DFT results

Crystal & Symmetry & Case & Theory & Remark & Result \\
\hline
AlLuO$_3$ & #74 & n-type carriers & r2SCAN + spin-orbit coupling & - & Seebeck coefficient S at T = 600 K and doping concentration 1e+18 cm⁻³ -544 uV/K; Seebeck coefficient S at T = 600 K and doping concentration 1e+19 cm⁻³ -347 uV/K; Seebeck coefficient S at T = 600 K and doping concentration 1e+20 cm⁻³ -164 uV/K; Seebeck coefficient S at T = 600 K and doping concentration 1e+21 cm⁻³ -48 uV/K \\
Y3GaS6 & Cmc21 & electrons & HSE06 + spin-orbit coupling & - & Seebeck coefficient S at T = 300 K and doping concentration 1e+18 cm⁻³ -567 uV/K; Seebeck coefficient S at T = 300 K and doping concentration 1e+19 cm⁻³ -372 uV/K; Seebeck coefficient S at T = 300 K and doping concentration 1e+20 cm⁻³ -195 uV/K; Seebeck coefficient S at T = 300 K and doping concentration 1e+21 cm⁻³ -63 uV/K \\
SrCa2PN & P4/mmm & electrons & r2SCAN + spin-orbit coupling & The undoped crystal's own electrons and holes change the coefficient by 10 μV/K or more up to 10¹⁸ per cm³ at 900 K, and the second set's often at heavier doping and lower temperature too. Those values hang on the gap, and on giving electrons and holes the same relaxation time. r2SCAN usually makes a gap too narrow. HSE06 gives these bands a gap of 1.17 eV & Seebeck coefficient S at T = 900 K and doping concentration 1e+18 cm⁻³ -420 uV/K; Seebeck coefficient S at T = 900 K and doping concentration 1e+19 cm⁻³ -339 uV/K; Seebeck coefficient S at T = 900 K and doping concentration 1e+20 cm⁻³ -169 uV/K \\
ISSm & #166 & at 300 kelvin & r2SCAN+rVV10 & - & median group speed of heat-carrying modes in the direction of best heat conduction 1.3 km s⁻¹; τ$_{median}$ of heat carriers along the axis of largest κ 12 ps \\
ZnC2O4 & P21/c & - & DFT (r2SCAN) & - & first moment of the normalized zinc partial phonon density of states 155 cm^-1; first moment of the normalized carbon partial phonon density of states 982 cm^-1; first moment of the normalized oxygen partial phonon density of states 536 cm^-1 \\
BaCaCdSb2 & Cmc21 & at 300 K & r2SCAN+rVV10 & - & frequency below which phonons contribute 50% of κ$_L$ 36 cm^-1; frequency below which phonons contribute 90% of κ$_L$ 98 cm^-1 \\
Co$_{23}$Zr$_6$ & #225 & - & DFT (r2SCAN) & - & pressure derivative of the highest mode frequency 3.8 cm-1/GPa; −∂ln ν/∂ln V for the topmost phonon mode 2.07; lowest mode Grüneisen parameter γ$_i$, excluding modes below 50 cm-1 0.97; B$_0$ 173 GPa \\
CrS$_3$V & #11 & at 300 kelvin & DFT (r2SCAN) & - & cubic anharmonic force as a percentage of the harmonic force at classical thermal displacements 16; percentage contribution of four-phonon processes to the scattering of heat-carrying phonons 3; percentage contribution of tunneling to thermal conductivity 1 \\